Crystal  Case  Theory  Remark  Result
monolayer MoS2, after adsorbing 8.6 Cl per nm²  reaction Cl(g) → Cl(surface), 1.40 nm² cell  RPBE//r2SCAN+rVV10  not checked against measurements; a rebuilt layer, which a real surface needn't reach  cumulative average reaction energy up to this coverage, starting from zero -0.93 eV
AlN(10-10), with one NH2 on each top Al and one H on each top N, after adsorbing 8.6 HCl per nm²  reaction HCl(g) → HCl(surface, split or whole), 0.93 nm² cell  rev-vdW-DF2//r2SCAN+rVV10  not checked against measurements  cumulative average reaction energy up to this coverage, starting from zero -1.36 eV; mean energy of reaction for raising the coverage from 6.5 per nm² to this value -1.41 eV
rearranged form of α-cristobalite SiO2(101) with NH2, after replacing 2.5 NH2 per nm² by Cl  reaction NH2(surface) + HCl(g) → Cl(surface) + NH3(g), 1.63 nm² cell  rev-vdW-DF2//r2SCAN+rVV10  not checked against measurements; the surface is metastable, as it has a lower form  cumulative average reaction energy up to this coverage, starting from zero -0.27 eV; mean energy of reaction for raising the coverage from 1.2 per nm² to this value -0.27 eV
initially bare GaAs(110), after adsorbing 8.9 Cl per nm²  reaction HCl(g) → Cl(surface) + 1/2 H2(g), 1.35 nm² cell  r2SCAN+rVV10  this method missed its lab check on metals; a rebuilt layer, which a real surface needn't reach  cumulative average reaction energy up to this coverage, starting from zero -0.83 eV